Computed values

Crystal  System  Functional  Remark  ¹⁷O Fermi contact term [MHz]  Smallest-magnitude principal value of the ¹⁷O hyperfine tensor [MHz]  Oxygen-17 principal hyperfine parameter A of intermediate magnitude [MHz]  Largest-magnitude principal value of the ¹⁷O hyperfine tensor [MHz]
melt-quenched amorphous InGaZnO4 (quench rate 3 K/ps)  O atom (neighbours Ga at 1.88 Å (which has 4 O), Ga at 1.89 Å (4 O), In at 2.17 Å (5 O); H at 2.22 Å; 2.22 Å from the defect) at interstitial H (charge 0; as H on metal; nearest metals Zn at 1.8 Å, Ga at 2.1 Å, Ga at 2.4 Å, Ga at 2.6 Å and Ga at 3.3 Å)  r2SCAN  a learned potential made the glass; the structure isn't a minimum in HSE06; this form is never the stable one in HSE06  -37.2  -23.4  -23.6  -64.5